Computed values

When the InGaO3(11-20)/monoclinic Al2O3(100) interface is calculated with r²SCAN+rVV10, the work of separation is 1.19 J/m², the shortest distance across is 1.85 Å and the interface dipole is -0.981 eV.

When Fm-3m TiC(100) on Pm-3m CoAl(110) is calculated with r²SCAN+rVV10, the work of separation is 2.80 J/m², the shortest distance across is 2.06 Å and the contact potential is -0.404 eV.

We ran r²SCAN+rVV10 on the Mo2C(010)/AlGaN2(010) [wurtzite (10-10)] interface and found that its shortest distance across is 2.00 Å and its interface dipole is 0.341 eV.

We ran r²SCAN+rVV10 on the NaYS2(0001)/YCuS2(001) interface and found that its work of separation is 0.548 J/m², its shortest distance across is 2.23 Å and its interface dipole is -1.77 eV.